Calculated properties

luzonite-type In0.25Ga0.75N | r2SCAN | In-projected mean phonon frequency 175 cm⁻¹ | Ga-projected mean phonon frequency 232 cm⁻¹ | N-projected mean phonon frequency 572 cm⁻¹
NH4NaMnP2O7·3H2O (Cc, monoclinic) | r²SCAN+U and HSE06 | high-frequency dielectric constant ε∞ 2.42 | lattice contribution to the static dielectric constant 4.21 | refractive index 1.56 | double refraction 0.004 | normal-incidence reflectivity from ε∞ 0.047 | electronic contribution to the polarizability 17.0 Å³ per formula unit
BiCuOSe (P4/nmm), Cu 2p3/2 core level | HSE06 | core-level binding energy referenced to the VBM 929.67 eV
ZnSbF7 (Imma, orthorhombic) | r2SCAN | band center of the strongest IR absorption 586 cm⁻¹ | band strength A of the most intense IR absorption 457 km/mol | sum of infrared (IR) band intensities 1699 km/mol | maximum polar LO phonon wavenumber 730 cm⁻¹